Crystal  Space group  Case  Method  Remark  VBM depth below vacuum [eV]
ZrPS(100) surface  No. 129  7.1 Å thin film  HSE06  doubtful: this k-mesh is coarse for a metal  4.87